First-principles data

Within DFT (r2SCAN), stannite Cu2GeS4Zn (at 600 K) is found to have a lattice thermal conductivity of 4.0 W/(m K), an isotopically pure lattice thermal conductivity of 4.0 W/(m K), a lattice thermal conductivity in 100 nm grains of 2.3 W/(m K), a lattice thermal diffusivity of 1.8 mm²/s, an isochoric heat capacity of 2.18 MJ/(m³ K) and a heat capacity weighted anharmonic linewidth percent of frequency of 5.5.
Conduction-band electrons in BCl2CsO3Zn2 (space group R32, #155) was studied in HSE06 with spin–orbit coupling, where its Seebeck coefficient at 900 K (doping 1e+18 per cm³) equals -540 μV/K, its Seebeck coefficient at 900 K (doping 1e+19 per cm³) equals -344 μV/K and its Seebeck coefficient at 900 K (doping 1e+20 per cm³) equals -160 μV/K.
AlGeMn (space group Pnma, #62) (at 600 K) was studied in DFT (r2SCAN), where its cubic forces at classical thermal displacements percent of harmonic equals 27, its four phonon percent of heat carrying phonons scattering equals 10 and its tunnelling percent of conductivity equals 17.
Within DFT (r2SCAN), alpha-P2Zn (space group P43212, #96) is found to have a powder d of 0.00 pm/V and a largest d with pump and harmonic polarised alike of 0.00 pm/V.
Hole carriers in O3Sn2Sr (space group Pcca, #54) was studied in r²SCAN with spin–orbit coupling, where its Seebeck coefficient at 900 K (doping 1e+18 per cm³) equals 786 μV/K, its Seebeck coefficient at 900 K (doping 1e+19 per cm³) equals 587 μV/K, its Seebeck coefficient at 900 K (doping 1e+20 per cm³) equals 389 μV/K and its Seebeck coefficient at 900 K (doping 1e+21 per cm³) equals 194 μV/K.
Within DFT (r2SCAN), La2O7Ti2 (space group C2/m, #12) (at 600 K) is found to have a frequency below which heat is carried in 100 nm grains (50%) of 67 cm-1 and a frequency below which heat is carried in 100 nm grains (90%) of 363 cm-1.
kotoite-type B2Mn3O6 was studied in r²SCAN+U, where its rms displacement along one axis at 298 K (Mn) equals 0.085 Å, its rms displacement along one axis at 298 K (B) equals 0.074 Å and its rms displacement along one axis at 298 K (O) equals 0.084 Å.
Be2N3P (space group Cmc21, #36) was studied in DFT (r2SCAN), where its largest Pockels coefficient equals 0.81 pm/V, its largest n3r equals 7.62 pm/V and its largest n3r over the permittivity along the field equals 0.81 pm/V.
Within hybrid DFT (HSE06), MnN4Sr3 (space group P1, #1) is found to have an electronic permittivity of 6.29, a refractive index of 2.51, a birefringence of 0.196, a reflectance below the gap of 0.185 and an electronic polarisability of 20.1 Å³ per formula unit.
Within r²SCAN+rVV10 and PBEsol, TlGdTe2 (space group R-3m) is found to have a highest polar longitudinal frequency of 156 cm-1.
MnSe4Ta2 (space group C2/m, #12) was studied in DFT (r2SCAN), where its mean phonon frequency (Mn) equals 127 cm-1, its mean phonon frequency (Ta) equals 135 cm-1 and its mean phonon frequency (Se) equals 172 cm-1.
MoTe8W3 (space group P-6m2, #187) was studied in r²SCAN+rVV10 (remark: without LO-TO splitting), where its highest zone-center phonon equals 292 cm⁻¹.
La2O2Te (space group I4/mmm, #139) was studied in DFT (r2SCAN), where its electronic permittivity equals 6.18, its ionic permittivity equals 15.3, its refractive index equals 2.49, its birefringence equals 0.188, its reflectance below the gap equals 0.182 and its electronic polarisability equals 17.0 Å³ per formula unit.
Electrons in TeSe2 (space group R-3m) was studied in HSE06 with spin–orbit coupling, where its highest power factor over relaxation time (with a coefficient of at least 100 microvolt per K, 300 K) equals 2.0 ×10¹⁰ W/(m K² s), its highest power factor over relaxation time (with a coefficient of at least 100 microvolt per K, 600 K) equals 5.9 ×10¹⁰ W/(m K² s) and its highest power factor over relaxation time (with a coefficient of at least 100 microvolt per K, 900 K) equals 17 ×10¹⁰ W/(m K² s).
spinel O4Sc2Zn was studied in DFT (r2SCAN), where its rms displacement along one axis at 298 K (Zn) equals 0.075 Å, its rms displacement along one axis at 298 K (Sc) equals 0.067 Å and its rms displacement along one axis at 298 K (O) equals 0.070 Å.
Within r²SCAN with spin–orbit coupling, holes in Hg4Se3S (space group Pmn21) (remark: The undoped crystal's own electrons and holes change the coefficient by 10 μV/K or more up to 10¹⁹ per cm³ at 300 K, up to 10²⁰ at 600 K and up to 10²⁰ at 900 K, and the second set's often at heavier doping and lower temperature too. Those values, of which some even have their sign reversed, hang on the gap, and on giving electrons and holes the same relaxation time. r2SCAN usually makes a gap too narrow. HSE06 gives these bands a gap of 0.01 eV) is found to have a highest power factor over relaxation time (with a coefficient of at least 100 microvolt per K, 300 K) of 5.8 ×10¹⁰ W/(m K² s).
HgZnSe2 (space group I-42d) was studied in r²SCAN+rVV10 and r²SCAN, where its largest shear thickness coupling k2 equals 1.9 %, its largest clamped film e31f equals 0.30 C/m² and its largest harvesting figure equals 0.61 GPa.
AlF4Na (space group Cmcm, #63) was studied in hybrid DFT (HSE06), where its electronic permittivity equals 1.80, its refractive index equals 1.34, its birefringence equals 0.005, its reflectance below the gap equals 0.021 and its electronic polarisability equals 3.56 Å³ per formula unit.
Within r²SCAN with spin–orbit coupling, electrons in Ca2SnS4 (space group Pnma) is found to have a Seebeck coefficient at 600 K (doping 1e+18 per cm³) of -664 μV/K, a Seebeck coefficient at 600 K (doping 1e+19 per cm³) of -466 μV/K, a Seebeck coefficient at 600 K (doping 1e+20 per cm³) of -269 μV/K and a Seebeck coefficient at 600 K (doping 1e+21 per cm³) of -86 μV/K.
Within DFT (r2SCAN), EuHgSn (space group P63mc, #186) is found to have a vibrational free energy (50 K) of 14 meV/atom, a vibrational free energy (100 K) of 4 meV/atom, a vibrational free energy (200 K) of -30 meV/atom, a vibrational free energy (298 K) of -77 meV/atom, a vibrational free energy (600 K) of -263 meV/atom and a vibrational free energy (1000 K) of -571 meV/atom.
Ca3Pd (space group Pnma, #62) was studied in DFT (r2SCAN), where its superconducting temperature at other mu star (0.10) equals 0.00 K and its superconducting temperature at other mu star (0.16) equals 0.00 K.
Within DFT (r2SCAN), 4H-SiC (space group P63mc) is found to have a rms displacement along one axis (C, 0 K) of 4.7 pm, a rms displacement along one axis (C, 300 K) of 5.4 pm, a rms displacement along one axis (Si, 0 K) of 3.9 pm and a rms displacement along one axis (Si, 300 K) of 4.9 pm.
GaH4Na (space group Cmcm, #63) was studied in DFT (r2SCAN) (remark: without LO-TO splitting), where its highest zone-center phonon equals 1909 cm⁻¹.
BaSiSr (space group Pnma, #62) (at 300 K) was studied in DFT (r2SCAN), where its frequency below which heat is carried (50%) equals 30 cm-1 and its frequency below which heat is carried (90%) equals 89 cm-1.